Computed values

HSE06 on r2SCAN geometries predicts that P-4m2 Si3Ge doped with 1.5×10²¹ cm⁻³ Bi (4.17% of the Si sites) (ordered alloy, periodic array of neutral dopants, site beside 2 Si and 2 Ge, at the undoped r2SCAN lattice, site symmetry mm2, no spin-orbit coupling) (remark: this method missed its lab check; another form is close in energy, and other methods may prefer it) has a calculated change in Eg with doping (host-like valence edge to host-like conduction edge) of -0.066 eV.
TASK on r2SCAN geometries predicts that ZnO (P63mc) with Ga on 2.08% of the Zn sites (8.8×10²⁰ cm⁻³) (periodic array of neutral dopants, at the undoped r2SCAN lattice, no spin-orbit coupling) (remark: the same calculation in HSE06 missed its lab check) has a calculated change in Eg with doping (host-like valence edge to host-like conduction edge) of -0.073 eV.
DFT-r2SCAN gives In2O3 (Ia-3) with Y on 3.12% of the In sites (9.5×10²⁰ cm⁻³) (periodic array of neutral dopants, site beside 6 O, at the undoped r2SCAN lattice, site symmetry 2, no spin-orbit coupling) (remark: the same calculation in HSE06 missed its lab check; another form is close in energy, and other methods may prefer it) a calculated change in Eg with doping (host-like valence edge to host-like conduction edge) of 0.114 eV.
LAK on r2SCAN geometries gives SnO2 (tetragonal, P42/mnm) with 6.25% Ta occupancy of the Sn site (1.7×10²¹ cm⁻³) (neutral dopants arranged periodically, fixed undoped r2SCAN cell, without spin-orbit interaction) (remark: the same calculation in HSE06 missed its lab check; dopant states pin the Fermi level, so the carrier count is an estimate) a calculated change in Eg with doping (host-like valence edge to host-like conduction edge) of 0.168 eV.
DFT-r2SCAN predicts that InGaZnO4 (space group R3m) with 6.25% Al substitution on the Ga sublattice (7.7×10²⁰ cm⁻³) (gallium and zinc occupying different crystal layers, neutral dopant superlattice, r2SCAN cell parameters of the undoped host, SOC excluded) (remark: the same calculation in HSE06 missed its lab check) has a calculated change in Eg with doping (host-like valence edge to host-like conduction edge) of 0.032 eV.
LAK on r2SCAN geometries predicts that 4H-SiC (P63mc) with Ge on 2.78% of the Si sites (1.3×10²¹ cm⁻³) (periodic array of neutral dopants, site beside 4 C (hexagonal), at the undoped r2SCAN lattice, site symmetry 3m, no spin-orbit coupling) (remark: the same calculation in HSE06 missed its lab check; another form is close in energy, and other methods may prefer it) has a calculated change in Eg with doping (host-like valence edge to host-like conduction edge) of 0.012 eV.
r2SCAN on r2SCAN+rVV10 geometries predicts that 2H-phase WS2 (P63/mmc) with 12.5% substitution of V for W (dopant density 2.3×10²¹ cm⁻³) (bulk layered host at its undoped r2SCAN+rVV10 lattice constants, regularly spaced neutral dopants, without spin-orbit effects) (remark: the same calculation in HSE06 missed its lab check) has a calculated change in Eg with doping (host-like valence edge to host-like conduction edge) of -0.133 eV.
HSE06 on r2SCAN geometries predicts that magnesium-doped GaAs (F-43m) with a dopant concentration of 8.1×10²⁰ atoms/cm³ (3.7% of the gallium replaced) (neutral dopants arranged periodically, fixed undoped r2SCAN cell, without spin-orbit interaction) (remark: this method missed its lab check) has a calculated change in Eg with doping (host-like valence edge to host-like conduction edge) of -0.029 eV.
LAK on r2SCAN geometries predicts that InGaZnO4 in the R3m structure with 11.1% Nb occupancy of the Zn positions (dopant density 1.4×10²¹ cm⁻³) (gallium and zinc occupying different crystal layers, neutral dopant superlattice, r2SCAN cell parameters of the undoped host, SOC excluded) (remark: the same calculation in HSE06 missed its lab check) has a calculated change in Eg with doping (host-like valence edge to host-like conduction edge) of 0.213 eV.
TASK on r2SCAN geometries predicts that Al-substituted 3C-SiC (F-43m) at a doping level of 3.0×10²¹ atoms/cm³ (6.25% of Si lattice positions) (neutral dopants arranged periodically, fixed undoped r2SCAN cell, without spin-orbit interaction) (remark: the same calculation in HSE06 missed its lab check) has a calculated change in Eg with doping (host-like valence edge to host-like conduction edge) of 0.006 eV.
HSE06 on r2SCAN geometries predicts that In2O3 (Ia-3) with Sn on 6.25% of the In sites (1.9×10²¹ cm⁻³) (periodic array of neutral dopants, site beside 6 O, at the undoped r2SCAN lattice, site symmetry -3, no spin-orbit coupling) (remark: this method missed its lab check; another form is close in energy, and other methods may prefer it) has a calculated change in Eg with doping (host-like valence edge to host-like conduction edge) of -0.244 eV.
LAK on r2SCAN geometries gives Ga-site-doped GaN (P63mc, [Si]/([Si]+[Ga]) = 6.25%, N_Si = 2.7×10²¹ cm⁻³) (neutral dopants arranged periodically, fixed undoped r2SCAN cell, without spin-orbit interaction) (remark: the same calculation in HSE06 missed its lab check) a calculated change in Eg with doping (host-like valence edge to host-like conduction edge) of -0.102 eV.
HSE06 on r2SCAN geometries predicts that SnO2 (tetragonal, P42/mnm) with 6.25% Ti occupancy of the Sn site (1.7×10²¹ cm⁻³) (neutral dopants arranged periodically, fixed undoped r2SCAN cell, without spin-orbit interaction) (remark: this method missed its lab check) has a calculated change in Eg with doping (host-like valence edge to host-like conduction edge) of 0.159 eV.
DFT-r2SCAN predicts that bismuth-doped InP (F-43m) with a dopant concentration of 6.1×10²⁰ atoms/cm³ (3.12% of the phosphorus replaced) (periodic impurity array (q = 0), undoped r2SCAN+rVV10 latt. params., w/o SOC) (remark: the same calculation in HSE06 missed its lab check) has a calculated change in Eg with doping (host-like valence edge to host-like conduction edge) of -0.102 eV.
r2SCAN on r2SCAN+rVV10 geometries gives 2H-WS2 (P63/mmc) with P on 1.56% of the S sites (5.7×10²⁰ cm⁻³) (bulk layered crystal, periodic array of neutral dopants, at the undoped r2SCAN+rVV10 lattice, no spin-orbit coupling) (remark: the same calculation in HSE06 missed its lab check) a calculated change in Eg with doping (host-like valence edge to host-like conduction edge) of -0.051 eV.
DFT-r2SCAN gives cubic In2O3 (space group Ia-3) in which Lu replaces 3.12% of the In atoms (9.5×10²⁰ cm⁻³) (periodic neutral impurity centers of point group 2, first coordination shell of 6 O, pristine r2SCAN lattice vectors, non-SOC calculation) (remark: the same calculation in HSE06 missed its lab check; another form is close in energy, and other methods may prefer it) a calculated change in Eg with doping (host-like valence edge to host-like conduction edge) of 0.095 eV.
HSE06 on r2SCAN geometries gives N-doped Si3Ge (P-4m2, 6.25% of Ge sites substituted, 7.5×10²⁰ cm⁻³) (ordered alloy, periodic array of neutral dopants, at the undoped r2SCAN lattice, site symmetry m, no spin-orbit coupling) (remark: not checked against measurements; another form is close in energy, and other methods may prefer it; other states lie between the host-like edges) a calculated change in Eg with doping (host-like valence edge to host-like conduction edge) of 0.039 eV and a calculated minimum filled-to-empty band gap E_gap of the doped material across the Brillouin-zone sampling points of 0.676 eV.
DFT-r2SCAN gives GaAs (F-43m) with Si on 1.56% of the As sites (3.4×10²⁰ cm⁻³) (periodic array of neutral dopants, at the undoped r2SCAN lattice, no spin-orbit coupling) (remark: the same calculation in HSE06 missed its lab check) a calculated change in Eg with doping (host-like valence edge to host-like conduction edge) of -0.018 eV.
TASK on r2SCAN geometries gives thallium-doped SiGe (F-43m) with a dopant concentration of 7.3×10²⁰ atoms/cm³ (3.12% of the silicon replaced) (ordered alloy, periodically repeated neutral dopants, lattice constants fixed at the undoped r2SCAN values, no SOC) (remark: the same calculation in HSE06 missed its lab check) a calculated change in Eg with doping (host-like valence edge to host-like conduction edge) of -0.170 eV.
TASK on r2SCAN geometries predicts that SnO2 (P42/mnm) with Sb on 2.08% of the Sn sites (5.7×10²⁰ cm⁻³) (periodic array of neutral dopants, at the undoped r2SCAN lattice, no spin-orbit coupling) (remark: the same calculation in HSE06 missed its lab check) has a calculated change in Eg with doping (host-like valence edge to host-like conduction edge) of -0.099 eV.
DFT-r2SCAN predicts that indium-doped SiGe (F-43m) with a dopant concentration of 2.2×10²⁰ atoms/cm³ (0.926% of the silicon replaced) (ordered alloy, periodically repeated neutral dopants, lattice constants fixed at the undoped r2SCAN values, no SOC) (remark: the same calculation in HSE06 missed its lab check) has a calculated change in Eg with doping (host-like valence edge to host-like conduction edge) of -0.047 eV.
TASK on r2SCAN+rVV10 geometries gives hexagonal 2H-WS2 (P63/mmc) with W sites 2% occupied by Ta (3.7×10²⁰ dopants/cm³) (bulk layered host at its undoped r2SCAN+rVV10 lattice constants, regularly spaced neutral dopants, without spin-orbit effects) (remark: the same calculation in HSE06 missed its lab check) a calculated change in Eg with doping (host-like valence edge to host-like conduction edge) of -0.034 eV.
HSE06 on r2SCAN geometries predicts that SnO2 (tetragonal, P42/mnm) with 4.17% W occupancy of the Sn site (1.1×10²¹ cm⁻³) (neutral dopants arranged periodically, fixed undoped r2SCAN cell, without spin-orbit interaction) (remark: this method missed its lab check; dopant states pin the Fermi level, so the carrier count is an estimate) has a calculated change in Eg with doping (host-like valence edge to host-like conduction edge) of 0.054 eV.
TASK on r2SCAN geometries gives bismuth-doped SiGe (F-43m) with a dopant concentration of 7.3×10²⁰ atoms/cm³ (3.12% of the germanium replaced) (ordered alloy, periodically repeated neutral dopants, lattice constants fixed at the undoped r2SCAN values, no SOC) (remark: the same calculation in HSE06 missed its lab check) a calculated change in Eg with doping (host-like valence edge to host-like conduction edge) of -0.090 eV.
HSE06 on r2SCAN geometries gives cubic In2O3 (space group Ia-3) in which Sb replaces 3.12% of the In atoms (9.5×10²⁰ cm⁻³) (periodic neutral impurity centers of point group -3, first coordination shell of 6 O, pristine r2SCAN lattice vectors, non-SOC calculation) (remark: this method missed its lab check; another form is close in energy, and other methods may prefer it; its carriers just fill a band of the ordered array, and might be free in a random alloy) a calculated change in Eg with doping (host-like valence edge to host-like conduction edge) of -0.347 eV.
TASK on r2SCAN geometries predicts that InGaZnO4 (space group R3m) with 6.25% Lu substitution on the Zn sublattice (7.7×10²⁰ cm⁻³) (gallium and zinc occupying different crystal layers, neutral dopant superlattice, r2SCAN cell parameters of the undoped host, SOC excluded) (remark: the same calculation in HSE06 missed its lab check) has a calculated change in Eg with doping (host-like valence edge to host-like conduction edge) of 0.048 eV.
HSE06 on r2SCAN geometries gives Si3Ge (P-4m2) with As on 6.25% of the Ge sites (7.5×10²⁰ cm⁻³) (ordered alloy, periodic array of neutral dopants, at the undoped r2SCAN lattice, no spin-orbit coupling) (remark: this method missed its lab check) a calculated change in Eg with doping (host-like valence edge to host-like conduction edge) of -0.091 eV.
TASK on r2SCAN geometries gives Si-doped β-Ga2O3 (C2/m, 1.67% of Ga sites substituted, 6.3×10²⁰ cm⁻³) (charge-neutral periodic doping, site bonded to 4 oxygen atoms, cell fixed to the undoped r2SCAN lattice, no spin-orbit interaction) (remark: the same calculation in HSE06 missed its lab check) a calculated change in Eg with doping (host-like valence edge to host-like conduction edge) of -0.020 eV.
LAK on r2SCAN geometries predicts that InGaZnO4 in the R3m structure with 25% Hf occupancy of the Ga positions (dopant density 3.1×10²¹ cm⁻³) (gallium and zinc occupying different crystal layers, neutral dopant superlattice, r2SCAN cell parameters of the undoped host, SOC excluded) (remark: the same calculation in HSE06 missed its lab check) has a calculated change in Eg with doping (host-like valence edge to host-like conduction edge) of 0.209 eV.
DFT-r2SCAN gives Ge-substituted In2O3 (Ia-3, 6.25% of the In sublattice, dopant concentration 1.9×10²¹ cm⁻³) (periodic neutral impurity centers of point group -3, first coordination shell of 6 O, pristine r2SCAN lattice vectors, non-SOC calculation) (remark: the same calculation in HSE06 missed its lab check; another form is close in energy, and other methods may prefer it) a calculated change in Eg with doping (host-like valence edge to host-like conduction edge) of -0.156 eV.
LAK on r2SCAN geometries gives InGaZnO4 (space group R3m) with 6.25% Ge substitution on the In sublattice (7.7×10²⁰ cm⁻³) (gallium and zinc occupying different crystal layers, neutral dopant superlattice, r2SCAN cell parameters of the undoped host, SOC excluded) (remark: the same calculation in HSE06 missed its lab check) a calculated change in Eg with doping (host-like valence edge to host-like conduction edge) of -0.101 eV.
HSE06 on r2SCAN geometries predicts that 4H-SiC:Ge (P63mc, [Ge] = 1.0×10²¹ cm⁻³, 2.08% of C sites) (neutral dopant in a periodic supercell, quasi-cubic site with 4 Si neighbors, undoped r2SCAN lattice parameters, 3m site symmetry, without SOC) (remark: this method missed its lab check; another form is close in energy, and other methods may prefer it; other states lie between the host-like edges) has a calculated change in Eg with doping (host-like valence edge to host-like conduction edge) of -0.341 eV.